Simulation summary

Zn3Fe2SiS8 (Pc, no. 7), transition: Curie
functional: r²SCAN linear response, Monte Carlo
Curie temperature from linear-response exchange parameters: 671 K